{"compound": "SeSnTe(100) surface", "space_group": "C2/m, monoclinic", "system": "11.6 Å film", "method": "DFT-LDA", "vacuum work function [eV]": 5.42}
{"compound": "Ti2Ni3Cu3", "space_group": "R32", "system": "(10-10) surface, 3.9 Å film", "method": "DFT (PBEsol)", "vacuum work function [eV]": 4.12}